DFT results

Ge(100)-2×1 covered by SH and H (one each per dimer), same-side SH arrangement along the dimer row, reaction S-H* + MoO2Cl2 → S-MoO2Cl* + HCl (first ligand exchange), A = 1.28 nm² per surface cell by transition-state theory on HSE06-D3(BJ)//r2SCAN+rVV10 (remark: r2SCAN+rVV10 missed its lab check on barriers) → base-10 logarithm of the per-site rate (s⁻¹, per free site) of barrier crossing from the gas at 1 Torr and 100 °C 1.2, base-10 logarithm of the per-site rate (s⁻¹, per free site) of barrier crossing from the gas at 1 Torr and 200 °C 0.9, base-10 logarithm of the per-site rate (s⁻¹, per free site) of barrier crossing from the gas at 1 Torr and 300 °C 0.7, base-10 logarithm of the per-site rate (s⁻¹, per free site) of barrier crossing from the gas at 1 Torr and 400 °C 0.6, log10 of the rate constant in s⁻¹ from the adsorbed state at 100 °C 3.7, log10 of the rate constant in s⁻¹ from the adsorbed state at 200 °C 5.5
amorphous-phase Al2O3, θ(F) = 7.2 nm⁻², ligand transfer F* + HCl → Cl* + HF, which hands Cl to a top Al atom (originally bonded to 2 O and 2 F), surface area of 1.11 nm² per cell by transition-state theory on RPBE//r2SCAN+rVV10 (remark: r2SCAN+rVV10 missed its lab check on barriers; a lower path may exist; one patch of a glass that a learned potential made; the barrier may be largely the molecule's release from another site; the products lie above the transition state; the surface is metastable, as it has a lower form) → log10 of the rate per empty site in s⁻¹ for gas-phase reactant at 1 Torr crossing the barrier at 150 °C -2.7, log10 of the rate per empty site in s⁻¹ for gas-phase reactant at 1 Torr crossing the barrier at 250 °C -1.7, log10 of the rate per empty site in s⁻¹ for gas-phase reactant at 1 Torr crossing the barrier at 350 °C -1.0, log10 of the rate constant (s⁻¹) from the adsorbed state at 150 °C 5.4, log10 of the rate constant (s⁻¹) from the adsorbed state at 250 °C 6.7
F/α-cristobalite SiO2(101) at a coverage of 4.9 nm⁻², etch step (*O)3SiF + CH3F(g) → (*O)2SiF2 + *OCH3 (CH3F breaking the Si-O back bond), simulation cell of 1.63 nm² by transition-state theory on RPBE//r2SCAN+rVV10 (remark: r2SCAN+rVV10 missed its lab check on barriers) → log10 reaction rate (s⁻¹ per free site, from gas, 1 Torr, 25 °C) -46.6, log10 reaction rate (s⁻¹ per free site, from gas, 1 Torr, 250 °C) -25.4, log10 reaction rate (s⁻¹ per free site, from gas, 1 Torr, 600 °C) -13.9
Cl-covered Si(001)-2×1, reaction PH3(g) + Cl* → PH2* + HCl(g) (exchange with a surface group; the two bonds swap partners) at a surface Si atom, 2.36 nm² cell by transition-state theory on RPBE//r2SCAN+rVV10 (remark: not checked against measurements) → base-10 logarithm of the per-site rate (s⁻¹, per free site) of barrier crossing from the gas at 1 Torr and 400 °C -10.7, base-10 logarithm of the per-site rate (s⁻¹, per free site) of barrier crossing from the gas at 1 Torr and 600 °C -7.7, base-10 logarithm of the per-site rate (s⁻¹, per free site) of barrier crossing from the gas at 1 Torr and 800 °C -5.7, base-10 logarithm of the per-site rate (s⁻¹, per free site) of barrier crossing from the gas at 1 Torr and 1000 °C -4.3